Calculated properties

Q: What does r²SCAN give for Y8Si11(011) [Imm2] (terminated by Si over Si and, on the other side, terminated by Si over Y)?
A: The average surface energy of the two slab faces is 1.14 J/m2 and the mean tensile surface stress averaged over in-plane directions is 1.7 N/m.

Task: estimate the r²SCAN with HSE06 band edges result for a tungsten-site vacancy (V_W) in Ba3SrZn2W2O12 [R3m] (3a (0, 0, 0.87)).
Answer: unpaired electron count at charge -6 0.00

Q: What does r²SCAN give for the (001) surface of SrO2 [I4/mmm] (ending in O over Sr, from the bulk band edges)?
A: The valence band maximum below the vacuum level is 5.0 eV.

Task: estimate the r²SCAN result for potassium holmium double tungstate(110) [C2/c] (terminated by O over 2 O, from the bulk band edges) (remark: 4f levels left out).
Answer: E_vac − E_CBM 3.2 eV

Task: estimate the r²SCAN+rVV10 with HSE06 band edges result for fluorine incorporated on the tellurium sublattice (F_Te) in ordered ZnTe0.8S0.2 [Imm2] (4d site at (0, 0.3, 0.29), at the chemical potential limit giving the lowest defect formation energy).
Answer: E_form (E_F at midgap) 1.68 eV

Task: estimate the DD-RSH-CAM result for interstitial H in MgCd4Te5 [I-4m2].
Answer: trap level E_t − E_v (+1/−1) 1.62 eV and trap depth E_c − E_t (+1/−1) 0.69 eV

Task: estimate the DD-RSH-CAM result for a hydrogen interstitial defect (H_i) in Ca2TiO4 [Pnma].
Answer: trap level E_t − E_v (+1/−1) 5.31 eV and trap depth E_c − E_t (+1/−1) 2.34 eV

Task: estimate the r²SCAN with HSE06 band edges result for sulfur incorporated on the nitrogen sublattice (S_N) in CaCuN [P4_2/mmc] (growth conditions giving the lowest defect formation energy) (remark: further charges may be stable).
Answer: ΔE_f(q = +1) with the Fermi energy at the VBM 1.54 eV and ΔE_f(q = 0) with the Fermi energy at the VBM 2.91 eV

Task: estimate the HSE06 result for Ca3Cu2Zn2As4(01-13) [P-3m1] (terminated by Zn over As, from the bulk band edges).
Answer: valence band maximum below the vacuum level 3.5 eV

Q: What does r²SCAN with HSE06 band edges give for a hydrogen interstitial defect (H_i) in IrSbTe [P2_13] (growth conditions giving the lowest defect formation energy)?
A: The ΔE_f(q = +1) with the Fermi energy at the VBM is 0.52 eV, the ΔE_f(q = 0) with the Fermi energy at the VBM is 1.75 eV and the ΔE_f(q = -1) with the Fermi energy at the VBM is 3.10 eV.

Task: estimate the r²SCAN+rVV10 result for CeCu2Cl6 [R3].
Answer: relaxation strain of the exfoliated layer 0.0 %, interlayer d-spacing of the bulk 6.10 Å and closest interlayer contact distance 3.65 Å

Task: estimate the r²SCAN+rVV10 with HSE06 band edges result for aluminum incorporated on the titanium sublattice (Al_Ti) in titanium disulfide [R-3m].
Answer: trap level E_t − E_v (0/−1) 0.00 eV and trap depth E_c − E_t (0/−1) 0.65 eV

Q: What does r²SCAN with HSE06 band edges give for aluminum incorporated on the tin sublattice (Al_Sn) in SrSn(PO4)2 [C2/c] (remark: further charges may be stable)?
A: The zero-phonon line energy E_ZPL for capture of an electron by the defect with charge 0 is 4.01 eV, the structural relaxation energy after a defect of charge 0 captures an electron is 1.68 eV, the avg. phonon energy (e⁻ capture at q = 0) is 85 meV, the lower-bound estimate of the Huang–Rhys parameter S for electron trapping in charge state 0 is 19.6, the classical electron capture barrier for charge state 0 is 0.81 eV and the vertical emission energy for radiative electron capture by the 0 state is 2.33 eV.

Q: What does r²SCAN+rVV10 give for BaCuScTe3(011) [Cmcm] (terminated by Cu over 2 Te)?
A: The theoretical E_g,surf is 0.42 eV.

Q: What does r²SCAN with HSE06 band edges give for an oxygen-site vacancy (V_O) in BaLu2O4 [Pnma] (4c lattice site at (0.07, 0.25, 0.57) in reduced coordinates) (remark: further charges may be stable)?
A: The unpaired electron count at charge +2 is 0.00, the unpaired electron count at charge +1 is 1 and the unpaired electron count at charge 0 is 0.00.

Task: estimate the r²SCAN+rVV10 result for ordered Mg0.25Cd0.75Te(001) [Amm2] (terminated by a half-occupied layer of Cd over 2 Te).
Answer: average surface energy of the two slab faces 0.46 J/m2 and mean tensile surface stress averaged over in-plane directions 0.0 N/m